Computed values

We ran DFT (r2SCAN) on a two-dimensional (2D) nanosheet of V2ClF2Br3 (remark: doubtful) and found that its electron affinity χ is 6.13 eV.
We ran RPBE on the barium strontium hafnium oxide BaSrHf2O6 (#65) and found that its calculated band gap is 3.68 eV.
When the lanthanum scandium sulfide LaSc2S3 (#71) is calculated with SevenNet-l3i5 (machine-learned potential), the average volume per atom is 20.3 Å³ per atom.
We ran DFT (PBEsol) on the (11-20) surface of GeS (germanium(II) sulfide) (#160) (film 7.5 angstroms in thickness) and found that its surface energy per unit area is 0.28 J/m2.
When the (110) surface of Ni5Li4Ga intermetallic (#83) (film 13.2 angstroms in thickness) is calculated with DFT (PBE), the mean distance to the closest neighbouring atom is 2.445 Å, the film thickness (nucleus to nucleus) is 13.10 Å and the smallest interatomic separation is 2.378 Å.
When a neutral Si-on-Ti antisite (site 3 of 3) in TaTi3Si3Ge (Pmm2) (32-atom cell) is calculated with DFT (PBEsol), the density of states within about 0.4 eV of the Fermi energy is 0.568 states/eV per atom.
We ran DFT-LDA on the (11-20) surface of Zn2SSe (R3m) (7.8 Å film) (remark: doubtful: it includes the strain energy of another functional's geometry) and found that its surface energy per unit area is 0.55 J/m2.
When nitrogen on the oxygen site (N_O) (site 3 of 3) in SiO2 (silicon dioxide) (#15) (dopant: N, 12.5%) is calculated with DFT (PBEsol), the average bond length at the dopant site (2 nearest neighbors) is 1.681 Å and the ΔV/V (per-atom volumes) is 3.494 %.
When the (11-20) surface of NiAgAl2 (R-3m) (4.2 Å film) is calculated with DFT (PBE), the calculated band gap is 0.00 eV.
When a neutral H interstitial in α-AlF3 (R-3c) (32-atom cell, Al-rich) is calculated with DFT-LDA (remark: doubtful: it includes the strain energy of another functional's geometry), the formation energy is 2.65 eV.
We ran DFT (PBE) on the (111) surface of Pt (Fm-3m) (20.6 Å film) and found that its density of states within about 0.2 eV of the Fermi energy is 1.939 states/eV per atom.
When the (101) surface of NiRu intermetallic (#123) (film 12.7 angstroms in thickness) is calculated with SevenNet-l3i5 (machine-learned potential), the surface energy per unit area is 1.89 J/m2.